First-principles data

Compound	Symmetry	Case	Method	Closest He-Ta contact [Å]	Distance from He to the nearest ideal Ta lattice site [Å]	He jump distance [Å]
Ta	P42/mnm	He diffusing interstitially, at the highest-energy saddle point for 3D diffusion, He coordinated by 3 Ta	r2SCAN meta-GGA	1.86	1.66	1.56